Compound & Symmetry & System & Functional & DOS near E_F (about ±0.4 eV) [states/eV per atom] \\
\hline
In6N2P3Sb & Pm, monoclinic & Se(P) center (site 3 of 3), 1 in 6 & OFR2 & 0.144 \\
tantalum tungsten selenide (TaWSe4) & P-6m2, hexagonal & Mo(W) center, 1 in 4 & DFT-PBEsol & 0.379 \\
tetraberyllium boride & P4/nmm, tetragonal & Zn(Be) center (11-fold site), 6.25% Zn & DFT-HSE06 & 0.085 \\
Ti-Rh-Al compound TiRh6Al5 & Cmmm, orthorhombic & - & mBEEF & 0.451 \\